Q: What does PBEsol give for a stack of monoclinic HfO2(010) between W(110) electrodes (remark: one small model of the interface)?
A: The number of Bader electrons gained by the electrode per interface area is -1.76 per nm².

Q: What does PBEsol give for a TiN(001)/a-HfO<sub>2</sub>/TiN(001) sandwich structure with 5.2 additional oxygen atoms per square nanometre (remark: one small model of the interface)?
A: The number of Bader electrons gained by the electrode per interface area is -5.02 per nm².

Task: estimate the LAK result for an amorphous Al<sub>2</sub>O<sub>3</sub> film with TaN(001) top and bottom electrodes (remark: one small model of the interface).
Answer: number of Bader electrons gained by the electrode per interface area -0.49 per nm²

Task: estimate the HSE06 result for a stack of monoclinic HfO2(001) between Ti3AlC(001) electrodes (remark: one small model of the interface; run without spin).
Answer: number of Bader electrons gained by the electrode per interface area -2.77 per nm²

Task: estimate the r2SCAN result for a stack of amorphous SiO2 between Pt(111) electrodes (remark: one small model of the interface).
Answer: number of Bader electrons gained by the electrode per interface area 0.09 per nm²

Q: What does PBEsol give for an amorphous Ta<sub>2</sub>O<sub>5</sub> film with TiN(001) top and bottom electrodes (remark: one small model of the interface)?
A: The number of Bader electrons gained by the electrode per interface area is -1.45 per nm².

Task: estimate the PBEsol result for an amorphous ZrO<sub>2</sub> film with TiN(001) top and bottom electrodes (remark: one small model of the interface).
Answer: number of Bader electrons gained by the electrode per interface area -1.17 per nm²

Q: What does LAK give for a stack of orthorhombic Hf0.5Zr0.5O2 between TiN(111) electrodes with 5.6 more O per nm² (remark: one small model of the interface)?
A: The number of Bader electrons gained by the electrode per interface area is -9.97 per nm².